{"compound": "Cr2Ga", "space_group": "No. 139", "method": "TASK", "density of electronic states g(E) within roughly 0.4 eV on either side of the Fermi level [states/eV per atom]": 0.691}